| Crystal | Case | Theory | Remark | net Sc gain per ALD cycle at a substrate temperature of 400 °C [atoms/nm²] |
|---|---|---|---|---|
| thermal ScBr$_3$–SiH$_3$CH$_3$ ALD of ScSi onto a ScSi(010) slab terminated by both Sc and Si (axes c < a < b) | doses: 10 Pa for 2 s then 100 Pa for 10 s, with 5 s purges | a mean-field microkinetic model on rev-vdW-DF2 (worse than guessing on published processes) | this model missed its lab check; the model has no silicide that is richer in Si; no growth of ScSi; that may be false, as this functional puts deposition too far uphill | 0.00 |